crystal, symmetry, system, method, calculated minimum direct band gap [eV]
Ba2GeNAs, P21/m, "(010) surface, 10.4 Å film", DFT (r2SCAN), 0.370
RbSb2(1 1 0), "C2/m, No. 12", t_film = 8.0 Å, DFT (PBEsol), 0.748
ordered In0.8Ga0.2As0.8Sb0.2(0 1 0), "Cm, No. 8", t_film = 6.5 Å, HISS, 1.407
CuGa2AsTe2, "I-4m2, No. 119", -, HSE12s, 1.038